First-principles data

Compound; Case; Theory; Remark; Result
hydroxylated monoclinic HfO2 (-111) facet with 2.3 terminal OH and 2.3 μ-OH groups per nm²; Hf atom (bonded to 12 C) of intact adsorbed HfCp2Me2, adsorbed at an areal density of 0.76/nm²; HSE06 ΔSCF on r²SCAN+rVV10 geometries; "its lab check passed, but had no case like this; its calibration, in a metal, may not carry over; less sure for a transition metal in a compound"; BE(Hf 4f7/2) relative to E_vac of the surface prior to adsorption (single-line experimental calibration) 20.85 eV
OH-terminated amorphous InGaZnO4 (6.9 OH nm⁻²); "Hf atom (in C6H17HfN2O; bonded to O and 2 N, and to 3 O of the surface) of the adsorbed product of the step O-Hf(NEtMe)3* + H2O → O-Hf(NEtMe)2(OH)* + HNEtMe (earlier: Hf(NEtMe)4 binds at O-H and loses NEtMe as HNEtMe), adsorbed at an areal density of 0.86/nm²"; PBEsol ΔSCF on r²SCAN+rVV10 geometries; "its lab check passed, but had no case like this; one small patch, and a learned potential made the glass; the surface is metastable, as it has a lower form; its calibration, in a metal, may not carry over; the product may have lower forms; less sure for a transition metal in a compound"; BE(Hf 4f7/2) relative to E_vac of the surface prior to adsorption (single-line experimental calibration) 20.10 eV
Mo(110)-(2×1)-O (θ = 1/2, 3-fold hollow sites); "Hf atom (in C9H24HfN3; bonded to 3 N, and to 2 O of the surface) of reacted Hf(NEtMe)4 (split into C9H24HfN3 (on Mo and O) and C3H8N (on Mo)), adsorbed at an areal density of 0.55/nm²"; r²SCAN ΔSCF on r²SCAN+rVV10 geometries; "its lab check passed, but had no case like this; its calibration, in a metal, may not carry over; other products may be lower; less sure for a transition metal in a compound"; binding energy of the Hf 4f7/2 photoemission line (zero at the Fermi level, calibrated using one measured line) 15.61 eV
hydroxylated monoclinic ZrO2(-111), with 4.5 bridging OH per nm²; "Hf atom (in C4H13HfN2O; bonded to 2 N and O, and to 2 O of the surface) of the adsorbed product of the step O-Hf(NMe2)3* + H2O → O-Hf(NMe2)2(OH)* + HNMe2 (earlier: Hf(NMe2)4 binds at O-H and loses NMe2 as HNMe2), coverage 0.75 per nm²"; PBEsol ΔSCF on r²SCAN+rVV10 geometries; "its lab check passed, but had no case like this; its calibration, in a metal, may not carry over; the product may have lower forms; less sure for a transition metal in a compound"; BE(Hf 4f7/2) relative to E_vac of the surface prior to adsorption (single-line experimental calibration) 20.07 eV